Task: estimate the r2SCAN result for NdNi2Cd20 [#227] (remark: 4f moments left out).
Answer: net magnetic moment μ 0.00 μB per atom

Q: What does r2SCAN give for Al5TaN6 [C2/m]?
A: The net magnetic moment μ is 0.00 μB per atom.

Task: estimate the HSE06 result for LiCaAs [#62].
Answer: net magnetic moment μ 0.00 μB per atom

Q: What does r2SCAN give for Li2BaSe2 [#139]?
A: The net magnetic moment μ is 0.00 μB per atom.